[DFT-PBEsol] Ni2AuSn4 (#166) (remark: not checked against measurements): a-axis ρ₀λ figure of merit in the constant-mean-free-path approximation = 10.1 ×10⁻¹⁶ Ω m², resistivity–mean free path product for transport along c, constant-λ approximation = 21.3 ×10⁻¹⁶ Ω m², (ρ₀λ)_avg, average over transport directions, constant mean free path = 12.3 ×10⁻¹⁶ Ω m²